Ca$_{3}$Cu$_{4}$Ga$_{4}$ [I$\bar{4}$3m, No. 217]
functional: r2SCAN+SOC
near-Fermi-level density of states (DOS, window half-width ≈ 0.4 eV): 0.418 states/eV per atom

RuO$_{2}$ [Pa$\bar{3}$, No. 205], substitutional arsenic on the oxygen site, 1 in every 16 substituted
functional: hybrid DFT (HSE06)
near-Fermi-level density of states (DOS, window half-width ≈ 0.4 eV): 0.288 states/eV per atom

ordered SnS$_{1.5}$Te$_{0.5}$ [Pmc2$_{1}$, No. 26], atomically thin sheet, 1-layer
functional: DFT (r2SCAN)
remark: doubtful: it includes the strain energy of another functional's geometry
formation energy: -0.34 eV atom⁻¹

Ta$_{2}$Mo(100) surface [C2/m, No. 12], 8.0-Å-thick slab
functional: DFT-PBEsol
workfunction: 4.02 eV

RbCdInCl6 [P312]
functional: DFT-PBEsol
elastic constant C$_{33}$: 15.32 GPa
elastic constant C$_{44}$: 6.51 GPa
polycrystalline Poisson's ratio ν (Hill average): 0.327
polycrystalline longitudinal sound velocity: 2.819 km s⁻¹
v$_{t}$ (polycrystal): 1.430 km s⁻¹
θ$_{D}$^el: 151.9 K

YRuSi [P4/nmm, No. 129]
functional: DFT (r2SCAN)
near-Fermi-level density of states (DOS, window half-width ≈ 0.2 eV): 0.590 states/eV per atom

La$_{3}$NOS$_{2}$ [C2/m, No. 12]
functional: DFT (r2SCAN)
electron effective mass: 1.01 m_e

In$_{4}$Al$_{3}$As$_{7}$ [Imm2, No. 44], neutral indium vacancy (site 1 of 2), 28-atom supercell
functional: SCAN
calculated largest eigenvalue gap in the neighborhood of the Fermi level: 0.479 eV
calculated gap between the highest occupied and lowest unoccupied levels: 0.000 eV

TaCoAl$_{5}$ [P4/mmm, No. 123], substitutional ruthenium on the cobalt site, 1 in every 4 substituted
functional: DFT-PBEsol
near-Fermi-level density of states (DOS, window half-width ≈ 0.4 eV): 0.468 states/eV per atom

Y2Co3Ge [R-3m]
functional: DFT (r2SCAN)
a-axis lattice constant: 5.246 angstrom
c-axis lattice parameter: 11.68 angstrom

Ir$_{2}$CoNi, (100)-oriented slab, roughly 7 Å in thickness, outermost Co sites occupied by Fe
functional: HSE12
remark: doubtful
magnetic moment: 1.12 Bohr magnetons per atom

NbPdCu$_{4}$ [F$\bar{4}$3m, No. 216], neutral copper vacancy, vs. pure elements, 24 atoms/cell
functional: PET-MAD-S 1.6 (machine-learned potential)
formation enthalpy: 1.18 eV

LiRaAgAs$_{2}$(100) surface [I$\bar{4}$m2, No. 119], 9.2-Å-thick slab
functional: HISS
remark: doubtful: it includes the strain energy of another functional's geometry
surface formation energy: 0.75 J/m2

InGa2BNP3 [P1]
functional: DFT (r2SCAN)
directionally averaged hole effective mass (harmonic mean): 0.350 m_e
Hill shear modulus: 66.70 GPa
Hill Young's modulus E$_{H}$: 166.5 GPa
ΔH$_{mix}$ relative to Ga$_{3}$BNP$_{3}$ (Cm) and In$_{3}$BNP$_{3}$ (Cm): 36.63 meV atom⁻¹
polycrystalline Poisson's ratio ν (Hill average): 0.248
polycrystalline longitudinal sound velocity: 6.536 km s⁻¹

Cd$_{3}$S$_{2}$Te [P3m1, No. 156], neutral cadmium vacancy (next to 4 S), vs. pure elements, 24 atoms/cell
functional: hybrid DFT (HSE06)
remark: doubtful: it includes the strain energy of another functional's geometry
formation enthalpy: 4.10 eV

Ca$_{4}$PtBiO [I4mm, No. 107], neutral calcium-on-bismuth antisite, vs. pure elements, 35 atoms/cell
functional: r2SCAN+D3(BJ)
remark: doubtful: it includes the strain energy of another functional's geometry
formation enthalpy: 4.69 eV